Simulation summary

crystal, space group, system, theory, remark, result
Heusler AlCu2Hf, -, "gold replacing copper, 1 in 16", r2SCAN+SOC, -, electronic density of states near the Fermi level (within about 0.4 eV) 0.280 states/eV per atom
orthorhombic GaIn2Sb3, Imm2, "(010) surface, 13.5 Å film", r²SCAN, -, mean nearest-neighbour distance 2.730 angstrom; film thickness t from the outermost nuclear positions 11.74 angstrom; shortest interatomic distance 2.672 angstrom
Ga3Al2PSb4, R3m, "(11-20) surface, 8.5 Å film", AM05, doubtful: it includes the strain energy of another functional's geometry, specific surface energy 0.5 J/m^2
trigonal Au3La2Zn6, P31m, "neutral gold-on-zinc antisite defect (8-fold site), 33-atom cell, from the pure elements", GGA-PBEsol, -, E_f -0.5 eV
hexagonal Cr2W, P63/mmc, "(10-10) surface, 8.2 Å film", GGA-PBEsol, -, WF 4.6 eV
tetragonal CuGa2Te4, I-42m, -, r²SCAN, -, volume 29 Å3/atom
tetragonal SnZr2, I4/mmm, "(101) surface, 13.8 Å film", GAM, doubtful: it includes the strain energy of another functional's geometry, specific surface energy 2.1 J/m^2
trigonal S4Te4VW3, P3m1, "selenium replacing tellurium (site 2 of 4), 1 in 16", r2SCAN+D3(BJ), -, energy of substitution -1.0 eV
monoclinic HfMnO4, P2/c, "neutral vacancy on the oxygen sublattice (next to 1 Hf and 2 Mn), 24-atom cell", GGA-PBEsol, not the ground state, total magnetic moment per cell 14 μB; largest local spin magnetic moment μ_spin 3.064 μB
triclinic Cr2GeS4Se2V, P1, -, MACE-MPA-0 (machine-learned potential), -, Hill shear modulus 32.68 GPa; Young's modulus (Voigt–Reuss–Hill average) 83.70 GPa; highest Γ-point phonon frequency of the simulation cell 286.7 cm-1; enthalpy of mixing ΔH_mix from the R3 end members GeCr2VSe6 and GeCr2VS6 12.32 meV/atom; Poisson's ratio νH in the Hill approximation 0.281; isotropic aggregate VP 4.875 km s⁻¹
tetragonal Ga2LaPdPt, P4/nmm, -, HSE, doubtful: it includes the strain energy of another functional's geometry, ΔHf -1.1 eV/atom
orthorhombic BiKMg2RbSb, Imm2, -, r²SCAN, -, volume 34 Å3/atom
trigonal As2Ga2InP, P3m1, "neutral native gallium interstitial, 36-atom cell, from the pure elements", HSE, doubtful, E_f 2.7 eV
tetragonal As5La8P, I-4, "neutral vacancy on the lanthanum sublattice (3-fold site), 28-atom cell, from the pure elements", optB88-vdW, doubtful: it includes the strain energy of another functional's geometry, E_f 1.8 eV
tetragonal Ir4Nb5Pd, P4/mmm, -, SevenNet-0 (machine-learned potential), -, incompressibility 232 GPa
tetragonal NbTiV, P4/nmm, -, HSE, -, electronic density of states near the Fermi level (within about 0.2 eV) 1.062 states/eV per atom
tetragonal AuBaNiP, P4/nmm, "(101) surface, 3.7 Å film", r2SCAN+SOC, doubtful: it includes the strain energy of another functional's geometry, specific surface energy 0.7 J/m^2
tetragonal Ba2CuN2, I4/mmm, "neutral vacancy on the copper sublattice, 25-atom cell, from the pure elements", r²SCAN, -, E_f 2.8 eV
tetragonal CrMoNb6, I4/mmm, "(100) surface, 11.3 Å film", GGA-PBEsol, -, mean nearest-neighbour distance 2.678 angstrom; film thickness t from the outermost nuclear positions 9.017 angstrom; shortest interatomic distance 2.554 angstrom
Hf5ZrCo4, P4/mmm, "(110) surface, 6.7 Å film", GGA-PBEsol, -, net spin moment 0.0 μB/atom
monoclinic Co2Ni2Ru3, Cm, -, HSE, -, computed bandgap energy 0.0 eV
triclinic FeTi2O5 (iron dititanate), P-1, "neutral vacancy on the titanium sublattice, 32-atom cell", PBEsol+DMFT, -, max. long-lived d moment (PM state) 4.688 μB; largest instantaneous d-shell magnetic moment 4.719 μB
tetragonal GeNi4Si, P4mm, -, HSE03, -, electronic density of states near the Fermi level (within about 0.4 eV) 0.204 states/eV per atom
cubic SbSr4Te3, Pm-3m, "neutral vacancy on the strontium sublattice (next to 6 Te), 32-atom cell, from the pure elements", WC, -, E_f 6.0 eV
monoclinic F4H2K3Sc, C2/m, -, LDA, doubtful: it includes the strain energy of another functional's geometry, enthalpy of mixing ΔH_mix from the C2/m end members K3ScF6 and K3ScH6 -9.442 meV/atom
tetragonal CaGa2N4Si, I-42m, "(100) surface, 9.8 Å film", HSE, -, EA 4.5 eV
cubic Cs2F6NaTi, Fm-3m, "(110) surface, 12.3 Å film", r²SCAN, -, EA 2.2 eV
HfNbSn, I4/mmm, "(100) surface, 8.0 Å film", r²SCAN, -, WF 4.3 eV
tetragonal AgIn3Sb2Te2, P-4m2, -, LDA, -, c33 62.76 GPa; c44 24.13 GPa; Poisson's ratio νH in the Hill approximation 0.330
monoclinic AlNa2ScSe4, P2/m, -, HSE, -, volume 22 Å3/atom
V2Pd3, Cmcm, -, MACE-MPA-0 (machine-learned potential), -, incompressibility 147 GPa
CaIn2Pd4, -, "(100) film, about 8 Å thick (on the ordered crystal's own axes), with Pb for the outermost In", LDA, -, computed bandgap energy 0.0 eV